DFT results

r2SCAN+rVV10 with HSE06 band edges predicts that F-43m ZnS(110) on Fd-3m La2Hf2O7(110) has a VBO (ZnS − La2Hf2O7) of 1.39 eV and a CBO (ZnS − La2Hf2O7) of -1.11 eV.
HSE06 predicts that Zn2AsI (space group #122) has a calculated direct band gap of 2.30 eV and a calculated band gap with SOC of 2.10 eV.
r2SCAN predicts that a stack with a mixed oxide of tantalum (75%) and lutetium (25%) between amorphous SiO2 and amorphous HfO2 (remark: a learned potential made the glass) has a threshold voltage shift ΔVth of 0.035 V, a thickness increase of 3.11 angstrom and an excess energy per cation over the crystalline oxide of 0.155 eV.
r2SCAN+rVV10 predicts that NiSi2(110)/MoSSe monolayer (Se side down) has an unrelaxed W_sep of 0.366 J m-2, a vertical separation dz at the interface of 3.34 angstrom, a contact work function of 5.03 eV and a VL shift on addition of the two-dimensional layer of 0.554 eV.
r2SCAN+rVV10 gives TiAl3-type NbGa3(001) grown on cubic TiC(100) an interface separation energy of 2.33 J m-2, a shortest nearest-neighbour distance across the interface of 2.04 angstrom and a contact potential Vc of -0.236 eV.
r2SCAN predicts that YIn(BO3)2 (space group #148) has a net spin moment of 0.00 μB per atom.
r2SCAN+rVV10 with HSE06 band edges predicts that hexagonal AlN(11-20) contacted by orthorhombic HfSi2(010) (remark: this method failed a lab check: a barrier's change between two metals on one substrate) has an n-type SBH of 2.18 eV and a p-type SBH of 3.46 eV.
r2SCAN+rVV10 with HSE06 band edges predicts that the hexagonal BaAgSb(0001)/cubic InAs(111)A interface, coincidence cell 2 has a VBO (BaAgSb − InAs) of 0.527 eV and a CBO (BaAgSb − InAs) of 0.591 eV.
r2SCAN predicts that the NbZr–a-Al2O3 interface (remark: a learned potential made the glass; this method failed a lab check: effective work function on HfO₂) has an eWF of 3.79 eV.
r2SCAN+rVV10 gives tetragonal MgF2(110) grown on proustite Ag3AsS3(11-20) an interface separation energy of 0.588 J m-2, a shortest nearest-neighbour distance across the interface of 2.33 angstrom and an interface dipole (ID) of 0.461 eV.
r2SCAN+rVV10 with HSE06 band edges predicts that the orthorhombic YF3(101)/rhombohedral BaTiF6(10-10) interface has a VBO (YF3 − BaTiF6) of 0.119 eV and a CBO (YF3 − BaTiF6) of 3.80 eV.
r2SCAN predicts that PbBiVO5 (space group P-1) has a net spin moment of 0.00 μB per atom.
r2SCAN+rVV10 gives P42/mnm MgF2(100) on C2/m In2Ge2O7(110) an interface separation energy of 0.952 J m-2, a shortest nearest-neighbour distance across the interface of 2.01 angstrom and an interface dipole (ID) of -0.0679 eV.
r2SCAN+rVV10 predicts that tetragonal HfSiS(001) grown on cubic Cs2TeCl6(100), coincidence cell 2 has a shortest nearest-neighbour distance across the interface of 3.20 angstrom and an interface dipole (ID) of 0.310 eV.
r2SCAN+rVV10 with HSE06 band edges predicts that P-3m1 CaMg2Sb2(0001) on Fd-3m Si(100) has a VBO (CaMg2Sb2 − Si) of 0.256 eV and a CBO (CaMg2Sb2 − Si) of 0.314 eV.
r2SCAN gives a (2-1-12) slab of Mn4FeGa3 (space group #162) a work function of 4.26 eV.
r2SCAN+rVV10 with HSE06 band edges gives t-HfO2(001) contacted by tetragonal Ta2Ni(110) (remark: this method failed a lab check: a barrier's change between two metals on one substrate) an n-type SBH of 1.56 eV and a p-type SBH of 4.74 eV.
HSE06+SOC predicts that the interface of ZnSe with MgS1−xSex (x = 0.0625) on a (001) GaAs substrate has a CBO (MgS0.9375Se0.0625 − ZnSe) of 0.547 eV, a VBO (ZnSe − MgS0.9375Se0.0625) of 1.48 eV, a calculated band gap Eg of ZnSe of 2.32 eV and a calculated band gap Eg of MgS0.9375Se0.0625 of 4.35 eV.
r2SCAN+rVV10 gives cubic SrO(100) grown on t-HfO2(100), coincidence cell 3 an interface separation energy of 1.05 J m-2, a shortest nearest-neighbour distance across the interface of 2.09 angstrom and an interface dipole (ID) of -1.83 eV.
r2SCAN+rVV10 predicts that cubic ScPdSb(100) grown on TiO2(100) [P42/mnm], coincidence cell 2 has an interface separation energy of 1.52 J m-2, a shortest nearest-neighbour distance across the interface of 2.04 angstrom and an interface dipole (ID) of -1.27 eV.
HSE06+SOC predicts that the interface of InxGa1−xAs (x = 0.5) with In0.1875Al0.5625Ga0.25As on a (001) In0.25Al0.75As substrate has a CBO (In0.1875Al0.5625Ga0.25As − In0.5Ga0.5As) of 0.659 eV, a VBO (In0.5Ga0.5As − In0.1875Al0.5625Ga0.25As) of 0.368 eV, a calculated band gap Eg of In0.5Ga0.5As of 0.727 eV and a calculated band gap Eg of In0.1875Al0.5625Ga0.25As of 1.75 eV.
r2SCAN gives the InGaP2(001)/Cd interface an interfacial energy of 0.517 J m-2.
r2SCAN+rVV10 with HSE06 band edges gives orthorhombic Y3TaO7(010) contacted by MgCu2-type HfMo2(100) (remark: this method failed a lab check: a barrier's change between two metals on one substrate) an n-type SBH of 0.689 eV and a p-type SBH of 4.38 eV.
r2SCAN+rVV10 with HSE06 band edges gives monolayer MoSi2N4 stacked on monolayer Bi2Se3 a CBO (MoSi2N4 − Bi2Se3) of 1.82 eV.